How well do first-principles methods describe Fe13Ge3 (Pm-3m)?

Lattice constant a: calculated: DFT (r2SCAN) 5.769 Å; DFT (PBEsol) 5.627 Å | expt.: 5.763 Å